compound  space group  system  theory  remark  result
MnAu$_{3}$ (100) surface  I4/mmm, No. 139  4.0 Å thick layer  DFT (r2SCAN)  -  γ$_{surf}$ 1.2 J/m²
Cu$_{2}$HgGeS$_{3}$Se  Cm, No. 8  -  DFT (PBEsol)  -  heat of formation -0.3 eV per atom
ErPd2Sn  -  (110)-oriented film, slab thickness of about 9 Å  DFT (PBEsol)  doubtful  net magnetization 0.6 μ_B/atom
MoSi2-type Au$_{2}$Al (101) surface  -  12.4 Å thick layer  MS0  -  average DOS within approximately ±0.2 eV of the Fermi level 0.241 states/eV per atom